Calculations on an O atom (bonded to 2 Ga and 1 Zn; to 1 In, 1 Ga and 2 Zn without the defect; 1.93 Å from the defect) at an O vacancy (charge +2; the missing O was bonded to 1 In and 2 Ga; nearest metals Ga at 1.8 Å, In at 2.4 Å, Ga at 2.7 Å, Ga at 3.2 Å and In at 3.6 Å) in In-Ga-Zn oxide (amorphous, 1:1:2 metal atomic ratio) with r2SCAN (remark: not checked against measurements; a learned potential made the glass; without the cell's charged background, about 0.2 eV higher per unit of positive charge; with the core hole its sign may differ) yield an O 1s binding energy shift without final-state effects, relative to the O average in the defect-free film of 0.90 eV and an initial-state O 1s core-level binding energy shift relative to the same atom in the defect-free structure of 0.46 eV.
Calculations on an O atom (bonded to 2 In and 2 Zn; 3.03 Å from the defect) at an O vacancy (charge +2; the missing O was bonded to 3 In; nearest metals In at 2.1 Å, In at 2.5 Å, In at 2.8 Å, Zn at 3.0 Å and Zn at 3.3 Å) in a-In-Zn-O (cation ratio In:Zn = 2:1) with r2SCAN (remark: not checked against measurements; a learned potential made the glass; includes a lasting rearrangement of the glass; without the cell's charged background, about 0.2 eV higher per unit of positive charge; with the core hole its sign may differ) yield an O 1s binding energy shift without final-state effects, relative to the O average in the defect-free film of 0.23 eV and an initial-state O 1s core-level binding energy shift relative to the same atom in the defect-free structure of 0.09 eV.
Calculations on an O atom (bonded to 2 Ga and 1 Zn; 2.92 Å from the defect) at an O vacancy (charge 0; the missing O was bonded to 1 In, 1 Ga and 1 Zn; nearest metals Ga at 1.6 Å, Zn at 1.6 Å, In at 1.9 Å, Ga at 3.5 Å and Ga at 3.6 Å) in a-InGaZnO4 cooled at a rate of 3 × 10¹² K/s with r2SCAN (remark: not checked against measurements; a learned potential made the glass; with the core hole its sign may differ) yield an O 1s binding energy shift without final-state effects, relative to the O average in the defect-free film of -0.02 eV and an initial-state O 1s core-level binding energy shift relative to the same atom in the defect-free structure of -0.13 eV.
With r2SCAN, we obtain for an O atom (bonded to 3 Ga; 3.75 Å from the defect) at an O vacancy holding two H (charge 0; as two H on metals; the missing O was bonded to 3 Ga; nearest metals Ga at 1.7 Å, Ga at 1.9 Å, Ga at 2.1 Å, Zn at 2.9 Å and Ga at 3.0 Å) in a-Ga-Zn-O (cation ratio Ga:Zn = 5:1) (remark: not checked against measurements; a learned potential made the glass; with the core hole its sign may differ) an O 1s binding energy shift without final-state effects, relative to the O average in the defect-free film of 0.37 eV and an initial-state O 1s core-level binding energy shift relative to the same atom in the defect-free structure of 0.02 eV.
Calculations on an O atom (bonded to 3 Ga; 3.48 Å from the defect) at interstitial H (charge +1; as a hydroxyl; nearest metals Ga at 2.4 Å, Ga at 2.4 Å, Ga at 2.5 Å, Ga at 2.5 Å and Ga at 2.6 Å) in Ga2O3 in the amorphous state with r2SCAN (remark: not checked against measurements; a learned potential made the glass; without the cell's charged background, about 0.2 eV higher per unit of positive charge; with the core hole its sign may differ) yield an O 1s binding energy shift without final-state effects, relative to the O average in the defect-free film of 0.56 eV and an initial-state O 1s core-level binding energy shift relative to the same atom in the defect-free structure of 0.09 eV.
Calculations on an O atom (bonded to 3 In and 1 Ga; 3.17 Å from the defect) at interstitial H (charge +1; as a hydroxyl; nearest metals In at 2.6 Å, Ga at 2.6 Å, In at 2.7 Å, In at 2.8 Å and In at 3.5 Å) in a-In-Ga-O (cation ratio In:Ga = 2:1) with r2SCAN (remark: not checked against measurements; a learned potential made the glass; without the cell's charged background, about 0.2 eV higher per unit of positive charge; with the core hole its sign may differ) yield an O 1s binding energy shift without final-state effects, relative to the O average in the defect-free film of 0.01 eV and an initial-state O 1s core-level binding energy shift relative to the same atom in the defect-free structure of 0.01 eV.
With r2SCAN, we obtain for an O atom (bonded to 2 Ga and 1 Zn; 2.63 Å from the defect) at an O vacancy holding one H (charge -1; as H on metal; the missing O was bonded to 2 Ga and 1 Zn; nearest metals Ga at 1.4 Å, Ga at 2.0 Å, Zn at 2.0 Å, Ga at 3.3 Å and Ga at 3.5 Å) in amorphous Ga-Zn oxide (Ga:Zn = 1:1) (remark: not checked against measurements; a learned potential made the glass; metals trap two of the electrons; includes a lasting rearrangement of the glass; without the cell's charged background, about 0.2 eV higher per unit of positive charge; with the core hole its sign may differ) an O 1s binding energy shift without final-state effects, relative to the O average in the defect-free film of 0.04 eV and an initial-state O 1s core-level binding energy shift relative to the same atom in the defect-free structure of 0.25 eV.
With r2SCAN, we obtain for an O atom (bonded to 2 In, 1 Ga and 1 Zn; 2.90 Å from the defect) at interstitial H (charge -1; as a hydroxyl; nearest metals Ga at 2.4 Å, In at 2.5 Å, Ga at 2.5 Å, Zn at 2.6 Å and Zn at 2.6 Å) in In-Ga-Zn oxide (amorphous, 5:1:6 metal atomic ratio) (remark: not checked against measurements; a learned potential made the glass; it may ionize in a larger cell; metals trap two of the electrons, and in HSE06 such forms are almost never as stable as charge +1; includes a lasting rearrangement of the glass; without the cell's charged background, about 0.2 eV higher per unit of positive charge; with the core hole its sign may differ) an O 1s binding energy shift without final-state effects, relative to the O average in the defect-free film of -0.09 eV and an initial-state O 1s core-level binding energy shift relative to the same atom in the defect-free structure of 0.05 eV.
With r2SCAN, we obtain for an O atom (bonded to 1 In and 2 Ga; 3.01 Å from the defect) at an O vacancy holding one H (charge +1; as H on metal; the missing O was bonded to 2 Ga and 1 Zn; nearest metals Ga at 1.6 Å, Zn at 2.6 Å, Ga at 2.7 Å, Ga at 2.9 Å and Ga at 3.1 Å) in In-Ga-Zn oxide (amorphous, 1:2:1 metal atomic ratio) (remark: not checked against measurements; a learned potential made the glass; without the cell's charged background, about 0.2 eV higher per unit of positive charge; with the core hole its sign may differ) an O 1s binding energy shift without final-state effects, relative to the O average in the defect-free film of 0.08 eV and an initial-state O 1s core-level binding energy shift relative to the same atom in the defect-free structure of 0.30 eV.
Calculations on an O atom (bonded to 1 In and 3 Zn; 2.89 Å from the defect) at interstitial H (charge -1; as a hydroxyl; nearest metals Zn at 2.2 Å, Zn at 2.2 Å, Zn at 2.6 Å, In at 2.7 Å and In at 2.9 Å) in amorphous In-Zn oxide (In:Zn = 1:2) with r2SCAN (remark: not checked against measurements; a learned potential made the glass; it may ionize in a larger cell; metals trap two of the electrons, and in HSE06 such forms are almost never as stable as charge +1; without the cell's charged background, about 0.2 eV higher per unit of positive charge; with the core hole its sign may differ) yield an O 1s binding energy shift without final-state effects, relative to the O average in the defect-free film of 0.14 eV and an initial-state O 1s core-level binding energy shift relative to the same atom in the defect-free structure of 0.11 eV.
With r2SCAN, we obtain for an O atom (bonded to 2 In and 1 Ga; 3.40 Å from the defect) at an O vacancy holding one H (charge +1; as H on metal; the missing O was bonded to 2 In, 1 Ga and 1 Zn; nearest metals Ga at 1.6 Å, Zn at 2.1 Å, In at 2.4 Å, In at 2.5 Å and Ga at 3.2 Å) in amorphous In-Ga-Zn oxide (In:Ga:Zn = 4:1:1) (remark: not checked against measurements; a learned potential made the glass; without the cell's charged background, about 0.2 eV higher per unit of positive charge; with the core hole its sign may differ) an O 1s binding energy shift without final-state effects, relative to the O average in the defect-free film of -0.09 eV and an initial-state O 1s core-level binding energy shift relative to the same atom in the defect-free structure of -0.01 eV.
With r2SCAN, we obtain for an O atom (bonded to 4 Zn; 3.39 Å from the defect) at an O vacancy holding one H (charge -1; as H on metal; the missing O was bonded to 2 In and 2 Zn; nearest metals Zn at 2.1 Å, In at 2.2 Å, In at 2.3 Å, Zn at 2.8 Å and Zn at 3.0 Å) in a-In-Zn-O (cation ratio In:Zn = 1:3) (remark: not checked against measurements; a learned potential made the glass; it may ionize in a larger cell; metals trap two of the electrons, and in HSE06 such forms are almost never as stable as charge +1; without the cell's charged background, about 0.2 eV higher per unit of positive charge; with the core hole its sign may differ) an O 1s binding energy shift without final-state effects, relative to the O average in the defect-free film of 0.23 eV and an initial-state O 1s core-level binding energy shift relative to the same atom in the defect-free structure of 0.15 eV.
With r2SCAN, we obtain for an O atom (bonded to 4 In; 3.53 Å from the defect) at interstitial H (charge -1; as H on metal; nearest metals In at 1.9 Å, In at 2.0 Å, In at 2.9 Å, In at 3.1 Å and In at 3.3 Å) in a-In-Zn-O (cation ratio In:Zn = 5:1) (remark: not checked against measurements; a learned potential made the glass; usually not the lowest form at this charge; includes a lasting rearrangement of the glass; without the cell's charged background, about 0.2 eV higher per unit of positive charge; with the core hole its sign may differ) an O 1s binding energy shift without final-state effects, relative to the O average in the defect-free film of -0.06 eV and an initial-state O 1s core-level binding energy shift relative to the same atom in the defect-free structure of 0.14 eV.
Calculations on an O atom (bonded to 2 In and 3 Zn; 3.96 Å from the defect) at an O vacancy (charge +2; the missing O was bonded to 2 In and 2 Zn; nearest metals In at 2.4 Å, In at 2.5 Å, Zn at 2.6 Å, Zn at 2.6 Å and Zn at 3.4 Å) in a-In-Zn-O (cation ratio In:Zn = 1:5) with r2SCAN (remark: not checked against measurements; a learned potential made the glass; without the cell's charged background, about 0.2 eV higher per unit of positive charge; with the core hole its sign may differ) yield an O 1s binding energy shift without final-state effects, relative to the O average in the defect-free film of 0.30 eV and an initial-state O 1s core-level binding energy shift relative to the same atom in the defect-free structure of -0.02 eV.
With r2SCAN, we obtain for an O atom (bonded to 2 Ga and 1 Zn; 3.51 Å from the defect) at an O vacancy (charge +2; the missing O was bonded to 2 Ga and 1 Zn; nearest metals Ga at 2.0 Å, Zn at 2.1 Å, Zn at 2.7 Å, Ga at 3.2 Å and Ga at 3.2 Å) in In-Ga-Zn oxide (amorphous, 2:3:1 metal atomic ratio) (remark: not checked against measurements; a learned potential made the glass; includes a lasting rearrangement of the glass; without the cell's charged background, about 0.2 eV higher per unit of positive charge; with the core hole its sign may differ) an O 1s binding energy shift without final-state effects, relative to the O average in the defect-free film of 0.60 eV and an initial-state O 1s core-level binding energy shift relative to the same atom in the defect-free structure of 0.78 eV.
With r2SCAN, we obtain for an O atom (bonded to 2 In and 1 Ga; 3.59 Å from the defect) at an O vacancy with one H 2.7 Å away (charge -1; as H on metal; the missing O was bonded to 3 In; the metals nearest to the vacant site are Ga at 1.6 Å, In at 2.1 Å, In at 2.1 Å, In at 2.2 Å and In at 3.9 Å) in In-Ga-Zn oxide (amorphous, 10:1:1 metal atomic ratio) (remark: not checked against measurements; a learned potential made the glass; it may ionize in a larger cell; metals trap two of the electrons, and in HSE06 such forms are almost never as stable as charge +1; without the cell's charged background, about 0.2 eV higher per unit of positive charge; with the core hole its sign may differ) an O 1s binding energy shift without final-state effects, relative to the O average in the defect-free film of 0.15 eV and an initial-state O 1s core-level binding energy shift relative to the same atom in the defect-free structure of -0.01 eV.
Calculations on an O atom (bonded to 1 In and 3 Ga; 3.21 Å from the defect) at an O vacancy holding one H (charge -1; as H on metal; the missing O was bonded to 3 In and 1 Ga; nearest metals Ga at 1.7 Å, In at 2.0 Å, In at 2.4 Å, In at 2.7 Å and In at 2.9 Å) in a-In-Ga-O (cation ratio In:Ga = 1:1) with r2SCAN (remark: not checked against measurements; a learned potential made the glass; the structure isn't a minimum in HSE06; it may ionize in a larger cell; metals trap two of the electrons, and in HSE06 such forms are almost never as stable as charge +1; without the cell's charged background, about 0.2 eV higher per unit of positive charge; with the core hole its sign may differ) yield an O 1s binding energy shift without final-state effects, relative to the O average in the defect-free film of 0.11 eV and an initial-state O 1s core-level binding energy shift relative to the same atom in the defect-free structure of -0.11 eV.
With r2SCAN, we obtain for an O atom (bonded to 2 Ga and 1 Zn; 3.82 Å from the defect) at an O vacancy (charge 0; the missing O was bonded to 3 In and 1 Zn; nearest metals In at 1.9 Å, Zn at 1.9 Å, In at 2.1 Å, In at 3.2 Å and Zn at 3.5 Å) in amorphous In-Ga-Zn oxide (In:Ga:Zn = 3:2:1) (remark: not checked against measurements; a learned potential made the glass; it may ionize in a larger cell; with the core hole its sign may differ) an O 1s binding energy shift without final-state effects, relative to the O average in the defect-free film of -0.67 eV and an initial-state O 1s core-level binding energy shift relative to the same atom in the defect-free structure of -0.13 eV.
Calculations on an O atom (bonded to 4 Zn; 3.24 Å from the defect) (the higher in shift of 2 such) at an O vacancy (charge 0; the missing O was bonded to 4 Zn; nearest metals Zn at 1.5 Å, Zn at 1.5 Å, Zn at 1.9 Å, Zn at 2.4 Å and Zn at 3.4 Å) in a-Ga-Zn-O (cation ratio Ga:Zn = 1:5) with r2SCAN (remark: not checked against measurements; a learned potential made the glass; with the core hole its sign may differ) yield an O 1s binding energy shift without final-state effects, relative to the O average in the defect-free film of 0.20 eV and an initial-state O 1s core-level binding energy shift relative to the same atom in the defect-free structure of -0.05 eV.
Calculations on an O atom (bonded to 1 In and 3 Zn; to 1 In, 1 Ga and 2 Zn without the defect; 1.92 Å from the defect) at an O vacancy with two H 3.6 and 3.9 Å away (charge +2; as one H on metal and a hydroxyl; the missing O was bonded to 1 In and 3 Zn; the metals nearest to the vacant site are Zn at 1.7 Å, Zn at 2.2 Å, Zn at 2.2 Å, In at 2.5 Å and Zn at 3.0 Å) in In-Ga-Zn oxide (amorphous, 2:1:3 metal atomic ratio) with r2SCAN (remark: not checked against measurements; a learned potential made the glass; without the cell's charged background, about 0.2 eV higher per unit of positive charge; with the core hole its sign may differ) yield an O 1s binding energy shift without final-state effects, relative to the O average in the defect-free film of 0.37 eV and an initial-state O 1s core-level binding energy shift relative to the same atom in the defect-free structure of 0.90 eV.
With r2SCAN, we obtain for an O atom (bonded to 3 Ga; 3.06 Å from the defect) at an O vacancy (charge +2; the missing O was bonded to 1 Ga and 3 Zn; nearest metals Ga at 2.0 Å, Zn at 2.1 Å, Zn at 2.7 Å, Zn at 2.8 Å and Ga at 3.4 Å) in amorphous In-Ga-Zn oxide (In:Ga:Zn = 1:3:6) (remark: not checked against measurements; a learned potential made the glass; without the cell's charged background, about 0.2 eV higher per unit of positive charge; with the core hole its sign may differ) an O 1s binding energy shift without final-state effects, relative to the O average in the defect-free film of 0.43 eV and an initial-state O 1s core-level binding energy shift relative to the same atom in the defect-free structure of -0.08 eV.
With r2SCAN, we obtain for an O atom (bonded to 3 In and 1 Zn; 3.77 Å from the defect) at an O vacancy holding one H (charge +1; as H on metal; the missing O was bonded to 2 In and 2 Zn; nearest metals Zn at 1.9 Å, Zn at 1.9 Å, In at 2.1 Å, In at 2.5 Å and Zn at 3.7 Å) in In-Ga-Zn oxide (amorphous, 3:1:1 metal atomic ratio) (remark: not checked against measurements; a learned potential made the glass; without the cell's charged background, about 0.2 eV higher per unit of positive charge; with the core hole its sign may differ) an O 1s binding energy shift without final-state effects, relative to the O average in the defect-free film of -0.15 eV and an initial-state O 1s core-level binding energy shift relative to the same atom in the defect-free structure of -0.12 eV.
Calculations on an O atom (bonded to 3 In; 3.61 Å from the defect) at an O vacancy with one H 2.5 Å away (charge -1; as H on metal; the missing O was bonded to 3 In; the metals nearest to the vacant site are In at 1.7 Å, In at 2.0 Å, In at 2.5 Å, In at 3.3 Å and In at 4.0 Å) in In2O3 in the amorphous state with r2SCAN (remark: not checked against measurements; a learned potential made the glass; it may ionize in a larger cell; metals trap two of the electrons, and in HSE06 such forms are almost never as stable as charge +1; without the cell's charged background, about 0.2 eV higher per unit of positive charge; with the core hole its sign may differ) yield an O 1s binding energy shift without final-state effects, relative to the O average in the defect-free film of -0.24 eV and an initial-state O 1s core-level binding energy shift relative to the same atom in the defect-free structure of -0.19 eV.
Calculations on an O atom (bonded to 1 Ga and 3 Zn; 3.16 Å from the defect) at an O vacancy holding two H (charge 0; as two H on metals; the missing O was bonded to 2 Ga and 1 Zn; nearest metals Ga at 2.0 Å, Zn at 2.0 Å, Ga at 2.3 Å, Ga at 3.2 Å and Ga at 3.2 Å) in a-Ga-Zn-O (cation ratio Ga:Zn = 2:1) with r2SCAN (remark: not checked against measurements; a learned potential made the glass; with the core hole its sign may differ) yield an O 1s binding energy shift without final-state effects, relative to the O average in the defect-free film of 0.48 eV and an initial-state O 1s core-level binding energy shift relative to the same atom in the defect-free structure of 0.00 eV.